| Compound | Symmetry | Case | Method | E_form [eV] |
|---|---|---|---|---|
| Al₄Ga₂N₃P₃ | Cm, no. 8 | neutral phosphorus-on-gallium antisite defect (PGa) (4-fold site), vs. pure elements, 24 atoms/cell | PET-OMat-S (machine-learned potential) | 1.92 |